First-principles data

cyclo[CH2CHCHCHCHCHCHCH] on the Al/Cu-terminated η2-CuAl(001) surface (b < c < a setting) was studied in rev-vdW-DF2 (remark: this method missed its lab check), where its ΔE_form (ref. CH4(g) and H2(g)) equals 7.98 eV.
Within rev-vdW-DF2, adsorbed HF + adsorbed O → adsorbed OH + adsorbed F over Ir(100) (remark: not checked against measurements) is found to have a surface reaction energy ΔE, each adsorbate in its own cell of -0.49 eV.
The reaction Ge-Ge + HCl → Ge-Cl + H-Ge of one molecule with one Ge-Ge bond in a-GeSe (at one 2.52 Å bond picked as typical, with the attacked Ge bonded to 4 Ge, and the leaving Ge to 2 Se and 2 Ge at angles of 85°, 114° and 120° to the bond) was studied in r2SCAN+rVV10 (remark: this method missed its lab check on reaction energies; a learned potential made the glass; other bonds change too), where its ΔG_rxn (25 °C, each gas at 1 bar) equals 1.78 eV, its ΔG_rxn (400 °C, each gas at 1 bar) equals 2.36 eV and its ΔG_rxn (900 °C, each gas at 1 bar) equals 3.10 eV.
Within r2SCAN, H_i-O_i in zinc-blende SiGe (chemically ordered alloy, total spin moment of 1 μ_B in the 0 charge state and 0 μ_B in the -1 charge state) (remark: one charge is never the lowest (negative U)) is found to have a total mass-weighted distortion ΔQ (0/-1) of 3.44 amu^½ Å and a maximum atomic displacement between charge states 0 and -1 of 0.32 Å.
Within r2SCAN, the W_Al defect in rhombohedral LaAlO3 (R-3c) is found to have a nearest-neighbour distance dNN of W (neighbour: O), charge +3 of 1.90 Å, a Δr(W) from the lattice site, q = +3 of 0.00 Å, a nearest-neighbour distance dNN of W (neighbour: O), charge +2 of 1.93 Å, a Δr(W) from the lattice site, q = +2 of 0.00 Å, a nearest-neighbour distance dNN of W (neighbour: O), charge +1 of 1.98 Å and a Δr(W) from the lattice site, q = +1 of 0.00 Å.
Within HSE06, Cu on Zn's site next to N on O's site in wurtzite ZnO (P63mc) (charge -1, spin 1/2, about C3v symmetry, nucleus: Zn with 4 O at 1.95 to 1.99 Å, 3.22 Å from the atom with the most spin, mean of 6 alike) (remark: the isotropic part lacks core polarization) is found to have an a_iso(⁶⁷Zn) of -0.92 MHz and a Zn-67 anisotropic HFCC A_dip (A∥ = A_iso + 2A_dip) of 0.09 MHz.
the MoSSe/MoSSe bilayer (AbA BcB, bottom layer Se-Mo-S, top layer S-Mo-Se, both read upward) (+4% equibiaxial strain, bottom-up stacking notation, uppercase anions) was studied in rev-vdW-DF2 (remark: not checked against measurements), where its Δφ (electrostatic potential in vacuum, above minus below) equals -85.0 mV, its wavenumber of the rigid-layer shear mode equals 20.8 1/cm, its ω_LBM (rigid layers) equals 35.0 1/cm, its VB splitting at K (top two bands) equals 89 meV and its average electrostatic potential at the top-layer atoms relative to the bottom-layer atoms equals -84.2 mV.
A C atom (bonded to 2 F and C, and to Ga of the surface) of intact adsorbed hexafluorobutadiene on clean GaAs(110) surface (adsorbate coverage of 0.74 per nm²) was studied in r2SCAN+rVV10, where its C-F bond length (min) equals 1.36 Å, its longest C-F bond distance equals 1.40 Å, its bond length d(C-C) equals 1.51 Å, its carbon–gallium bond distance to the surface equals 2.05 Å and its height h above the top non-H atom of the adsorbate-free slab equals 1.6 Å.
Within r2SCAN, an extra Ir atom in amorphous MgAl2O4 (charge +1, Fermi level at mid-gap, mean over cells' lowest sites) (remark: not checked against measurements; a learned potential made the glass) is found to have a dissolution energy relative to bulk Ir of 4.12 eV and a solution energy with a gas-phase Ir atom as reference of -2.98 eV.
The reaction P-O + CH3OH → P-OCH3 + H-O of one molecule with one P-O bond in Si28B6P4O75 glass (a borophosphosilicate with Si, B and P in the atomic proportions 14:3:2) (at a representative 1.57 Å P–O bond, attacked P coordinated by 4 O, leaving O by 1 P and 1 Si, P–O–Si angle 123°) was studied in PBE0-D3(BJ) on r2SCAN+rVV10 geometries (remark: the same calculation in r2SCAN+rVV10 missed its lab check on reaction energies; the glass is a bond-switching model), where its reaction energy relative to the gas-phase molecule and the pristine glass (negative = exothermic) equals 0.08 eV.
Within rev-vdW-DF2, N2H4* → 2 NH2* on PF3-precovered Rh(111) (3.0 PF3/nm²) (A = 1.01 nm²) is found to have a transition-state N–N bond length for the bond being broken of 2.27 Å, an imaginary frequency of the transition state (magnitude, rigid slab) of 110 1/cm, a transition-state net Bader charge of the adsorbate of -0.13 e and a zero-point energy correction to the forward activation energy of -0.16 eV.
the first-order saddle point on the gas-phase protolysis pathway from Ta(CH3)3Cl2 + HI to Ta(CH3)2Cl2I + CH4 (singlet reaction channel) was studied in ωB97X-D3(BJ), where its d(Ta–C) of the breaking bond equals 2.27 Å, its Mayer bond order of the breaking Ta–C bond equals 0.87, its d(H–I) of the breaking bond equals 1.72 Å, its Mayer bond order of the breaking H–I bond equals 0.69, its distance between the Ta and I atoms of the bond being made equals 3.25 Å and its MBO(Ta···I) for the bond being formed equals 0.33.
Within r2SCAN with HSE06 band edges + a polaron self-interaction correction, the Ag_Zn defect in cubic magnesium zinc selenide (MgZn7Se8) (F-43m) (ordered alloy, 4b site with 4 Se nearest neighbors at an average distance of 2.47 Å, under the growth conditions most favorable for the defect, Δμ_Ag = -0.18 eV and Δμ_Zn = -1.66 eV relative to the elemental phases) (remark: not checked against measurements) is found to have an energy of formation for net charge 0 with the electron chemical potential at the VBM of 0.73 eV.
Within ωB97X-D3(BJ), gaseous Pt(OH)(Me-amd)⁻ (doublet, rearranged, anion of: (N,N'-dimethylacetamidinato)(hydroxo)platinum) is found to have an energy of zero-point vibrations of 3.935 eV.
Within PBEsol, antipolar orthorhombic Pbca HfO2 with cation fractions of 6.25% barium and 12.5% tantalum (relaxed lattice parameters and positions (zero stress), one Hf26Ta4Ba2O64 SQS, no configurational averaging) (remark: not checked against measurements) is found to have a smallest pseudocubic lattice constant of 5.026 Å, an intermediate pseudocubic lattice constant of 5.080 Å and a longest pseudocubic lattice parameter of 5.251 Å.
An O atom (bonded to 1 In and 2 Ga; 3.40 Å from the defect) at an O vacancy with one H 3.6 Å away (charge -1; as H on metal; the missing O was bonded to 1 In and 2 Ga; the metals nearest to the vacant site are In at 1.5 Å, Ga at 1.7 Å, In at 2.5 Å, Ga at 3.0 Å and Ga at 3.3 Å) in amorphous indium gallium oxide with an atomic In:Ga ratio of 1:2 was studied in r2SCAN (remark: such values missed their lab check; a learned potential made the glass; metals trap two of the electrons, and in HSE06 such forms are almost never as stable as charge +1), where its ¹⁷O quadrupole coupling constant (C_Q) equals 5.93 MHz and its η (EFG) equals 0.48.
Within ωB97M-V//ωB97X-D3(BJ), the precursor complex in the gas-phase ligand metathesis of VCl4 with Zn(C2H5)2 giving V(C2H5)Cl3 and Zn(C2H5)Cl (in the doublet electronic state) (remark: not checked against measurements) is found to have a H_rel (298 K, separated reactants as zero) of -18.6 kJ/mol.
Within HSE06 on r2SCAN geometries, an O atom (bonded to 3 In and 1 Ga; 3.92 Å from the defect) at an O vacancy with one H 4.1 Å away (charge -1; as H on metal; the missing O was bonded to 3 In and 1 Ga; the metals nearest to the vacant site are In at 1.6 Å, In at 1.7 Å, In at 2.5 Å, In at 3.3 Å and In at 3.4 Å) in amorphous In-Ga-Zn oxide (In:Ga:Zn = 4:1:1) (remark: such values missed their lab check; a learned potential made the glass; it may ionize in a larger cell; metals trap two of the electrons, and in HSE06 such forms are almost never as stable as charge +1) is found to have a ¹⁷O quadrupole coupling constant (C_Q) of 4.09 MHz.
Within HSE06, Ga_As point defect near the interface of a coherent Al0.25Ga0.75As epilayer on GaAs(001) (0.9 Å from the interface 1 plane, in GaAs, coordinated to 4 Ga) (remark: one site in one model) is found to have an integrated spin density in charge state 0 of 0.00 μ_B, a d_min of the Ga atom (bond to Ga, q = 0) of 2.383 Å and a partial charge of the gallium atom from intrinsic atomic orbitals, charge state 0 of -0.17 e.
Within HSE06, the Zn_Al defect in cubic gallium aluminum phosphide (Ga3AlP4) (P-43m) (ordered structure, atoms exchanged with the bulk elements) (remark: not checked against measurements) is found to have a formation energy with the Fermi level at midgap of 0.89 eV, a favoured charge state with the Fermi energy at the middle of the band gap of -1 e and an energy of formation for net charge -1 with the electron chemical potential at the VBM of 2.03 eV.
A Ti atom (bonded to 2 C at 2.19 to 2.21 Å, 3 Al at 2.64 to 2.93 Å and 1 Hf at 3.23 Å; bonded to the added C; in the electrode's outer plane) at C on O's site (1.5 Å outside the electrode's outer plane) in a stack of metal-insulator-metal stack (monoclinic HfO2(001), Ti3AlC(001) electrodes) was studied in r2SCAN ΔSCF (remark: atoms' shifts narrowly missed their lab check; one small model of the interface; atoms move off their sites; the stack's own moments are left out), where its Ti 2p3/2 CEBE (zero at EF, scale calibrated to one measured line) equals 454.40 eV and its shift in the titanium 2p binding energy from its average in the interior of the electrode in the structure without the defect equals 0.23 eV.
The As_Al defect in aluminum nitride (AlN) (spin state with total moment 1 μB for defect charge -3 and 0 μB for defect charge -4) was studied in DD-r2SCAN (remark: one charge is never the lowest (negative U); an unsure charge correction; such values missed their lab check), where its vertical optical ionization energy, electron to the conduction band, initial charge state -4 equals 1.46 eV and its Eem for hole capture at q = -4 (vertical, if radiative) equals 5.18 eV.
The etch step (*N)2(*NH)SiF + H2O(g) → (*N)(*NH)SiF(OH) + *NH (H2O breaking the Si-N back bond (to *N)) on β-Si3N4(0001) slab covered with 6.0 F/nm² and 6.0 NH/nm² (in-plane cell area of 1.50 nm²) was studied in HSE06-D3(BJ)//r2SCAN+rVV10 with a CCSD(T) cluster correction (remark: r2SCAN+rVV10 missed its lab check on barriers), where its Ea (from the adsorbed state) equals 1.92 eV, its ΔETS vs. isolated reactants equals 1.56 eV and its Ea (reverse) equals 0.77 eV.
polar orthorhombic (Pca21) ZrO2 with La on 6.25% of the cation sites and compensating vacancies on 1.56% of the O sites ((001) film, +2% biaxial strain, one Zr30La2O63 SQS, lowest-barrier unconstrained switching path found, 32 f.u.) was studied in HSE06 on r2SCAN+rVV10 geometries, where its theoretical E_gap (at the transition state) equals 5.0 eV.